Simulation summary

Formula	Symmetry	System	Theory	Remark	Result
VCo2Sn3	Cmmm	-	DFT (r2SCAN)	-	length of lattice vector a 5.322 Å; b lattice parameter 9.458 Å; unit-cell edge length c 4.478 Å; crystallographic density Dx 7.734 g/cm^3; nearest-neighbor distance averaged over all atoms 2.682 Å; mean separation ⟨d⟩ between vanadium and its 10 closest neighbors 2.710 Å
Cu3Au-type PtCu3	-	-	hybrid DFT (HSE06)	-	D(E) averaged from about 0.4 eV below to about 0.4 eV above EF 0.282 states/eV per atom
Ga3Al5N7As	Cm	point defect Mg_Ga (site 1 of 3), 1 in 6	r2SCAN+SOC	doubtful: it includes the strain energy of another functional's geometry	ΔE_sub -0.8 eV
La3Ir4P4	Immm	point defect N_i^0, 33-atom cell	DFT (r2SCAN)	-	maximum atomic displacement in the host lattice 0.252 Å
Tl3BO3	P63/m	point defect Ga_B, 1 in 4	mBEEF	doubtful: it includes the strain energy of another functional's geometry	ΔE_sub 2.6 eV
HfTa4Ir5	P4/mmm	(110)-oriented surface, 8.1 Å film	HSEsol	-	calculated E_gap 0.0 eV
LaZnNiGe2	I-4m2	(100)-oriented surface, 4.1 Å film	hybrid DFT (HSE06)	-	vacuum work function 3.9 eV
WSn3S4Se4	R3m	point defect v_Sn^0, 48-atom cell	r2SCAN+SOC	-	D(E) averaged from about 0.4 eV below to about 0.4 eV above EF 0.304 states/eV per atom
SrNiSi2	-	thin film exposing the (11-20) face, about 10 Å thick (on the ordered crystal's own axes)	vdW-DF2	doubtful	D(E) averaged from about 0.2 eV below to about 0.2 eV above EF 0.485 states/eV per atom
Ti2In3	P4/m	(110) surface, 9.5 Å film	DFT-LDA	-	calculated E_gap 0.0 eV
Ba2PbBr3I3	P-62m	-	hybrid DFT (HSE06)	-	calculated E_gap 3.8 eV
Ag3Zn2F8	C2/m	-	PET-MAD-S 1.6 (machine-learned potential)	-	bulk elastic modulus 33 GPa
ordered MnClBr0.5I0.5	Cm	point defect In_Mn (next to 3 Br and 3 Cl), 1 in 8	DFT-LDA	doubtful: it includes the strain energy of another functional's geometry	ΔE_sub -0.2 eV
ZrTi4NbN6	P3m1	neutral N vacancy (site 3 of 6), 48-atom cell, from the pure elements	PET-OMat-S (machine-learned potential)	doubtful: the cells may differ in a second way, such as a distortion that only some of them made, so their differences needn't come from the stated change	E_form 2.8 eV
CaCu3SiGe3O12	R-3	-	DFT (r2SCAN)	-	magnetization M 0.1 Bohr magnetons per atom
Zr3Ni4Si4	Immm	point defect Hf_Zr (12-fold site), 1 in 9	DFT (r2SCAN)	-	ΔE_sub 0.1 eV